Simulation summary

At the DFT-PBEsol level, GaAlS<sub>3</sub> (space group Cc) shows a mean electron mass of 0.28 m_e.
According to DFT-PBEsol, Rb2SeCl4Br2 (space group I4/mmm) has a mean electron mass of 0.45 m_e.
At the optB88-vdW level, Ga<sub>2</sub>InP<sub>2</sub>As (space group I-4m2) shows a mean electron mass of 0.04 m_e.
At the mBEEF level, Ba3CaS4 (space group Cmmm) (remark: doubtful) shows a mean electron mass of 0.49 m_e.
At the hybrid DFT (HSE06) level, Na3TaSe2S2 (space group Fmm2) shows a mean electron mass of 0.99 m_e.
According to DFT (r2SCAN), ZnRbNaS<sub>2</sub> (space group P3m1) has a mean electron mass of 0.24 m_e.
According to mBEEF, SnCd<sub>3</sub>Se<sub>4</sub> (space group I-42m) (remark: doubtful) has a mean electron mass of 0.82 m_e.
At the TASK level, AlGa<sub>4</sub>InSb<sub>6</sub> (space group P3m1) shows a mean electron mass of 0.05 m_e.